Simulation summary

We ran rev-vdW-DF2 on substitutional defect Cu_S in an unsupported 2H-MoS2 sheet one monolayer thick (remark: a lower bound, as the guest's own compounds aren't counted; not checked against measurements) and found that its formation energy when neutral (Mo-rich, with Cu from fcc Cu) is 2.22 eV and its formation energy when neutral (S-rich, with Cu from fcc Cu) is 3.56 eV.
When Ti on W's site beside O on Se's site in free-standing monolayer 2H-WSe2 is calculated with rev-vdW-DF2 (remark: a lower bound, as the guest's own compounds aren't counted; not checked against measurements), the formation energy when neutral (W-rich, with Ti from hcp Ti and O from O2 gas) is -3.61 eV and the formation energy when neutral (Se-rich, with Ti from hcp Ti and O from O2 gas) is -4.35 eV.
We ran r2SCAN+rVV10 on Fe substitution at W paired with a neighbouring H adatom, free-standing 2D 2H-WS2 (remark: a lower bound, as the guest's own compounds aren't counted; not checked against measurements) and found that its formation energy when neutral (W-rich, with Fe from bcc Fe and H from H2 gas) is 3.40 eV and its formation energy when neutral (S-rich, with Fe from bcc Fe and H from H2 gas) is 0.85 eV.